Calculated properties

Compound, System, Theory, Remark, Result
"F-Si(100) surface (2×1, 1 F on each dimer atom)", "etch step (*Si)2(*SiF)SiF + HCl(g) → (*Si)2SiClF + *SiHF (HCl breaking the Si-Si dimer bond), 1.18 nm² surface cell", transition-state theory on HSE06-D3(BJ)//r2SCAN+rVV10 with a ωB97M-V cluster correction, r2SCAN+rVV10 missed its lab check on barriers, decadic logarithm of the barrier-crossing frequency per vacant site in s⁻¹ from the gas at 1 Torr and 25 °C -21.5; decadic logarithm of the barrier-crossing frequency per vacant site in s⁻¹ from the gas at 1 Torr and 250 °C -11.1; decadic logarithm of the barrier-crossing frequency per vacant site in s⁻¹ from the gas at 1 Torr and 600 °C -5.4; log₁₀ of the surface reaction rate constant k (s⁻¹) from the adsorbed state at 25 °C -15.0; log₁₀ of the surface reaction rate constant k (s⁻¹) from the adsorbed state at 250 °C -3.6
SiO2(101) surface (α-cristobalite) bearing 4.9 OH/nm² as single silanols, "reaction O-WF5* + H2O → O-WF4(OH)* + HF (co-reactant's ligand exchange; following O-H* + WF6 → O-WF5* + HF; the grafted W is bonded to one O of the surface), 1.63 nm² surface cell", transition-state theory on rev-vdW-DF2//r2SCAN+rVV10, r2SCAN+rVV10 missed its lab check on barriers, "log10 of the number of barrier crossings per second per free site from the gas at 1 Torr, 100 °C -2.1; log10 of the number of barrier crossings per second per free site from the gas at 1 Torr, 200 °C -1.7; log10 of the number of barrier crossings per second per free site from the gas at 1 Torr, 300 °C -1.4; log10 of the number of barrier crossings per second per free site from the gas at 1 Torr, 400 °C -1.2; log10 k (s⁻¹) for barrier crossing from the adsorbed state, 100 °C 0.3; log10 k (s⁻¹) for barrier crossing from the adsorbed state, 200 °C 2.5"